Calculated properties

[HSE06 on r²SCAN+rVV10 geometries] non-polar orthorhombic (Pbcn) HfO2 with La on 3.12% of the cation sites and F on 1.56% of the anion sites, stress-free, one quasi-random Hf31LaO63F cell (remark: not checked against measurements): energy relative to the polar orthorhombic Pca2_1 phase = -6.8 meV per formula unit
[r²SCAN+rVV10] zinc blende Al0.75Sc0.25N with Zn on 4.17% of the cation sites and O on 4.17% of the anion sites, stress-free, one quasi-random Al34Sc12Zn2N46O2 cell: unit-cell volume per cation site = 22.72 Å3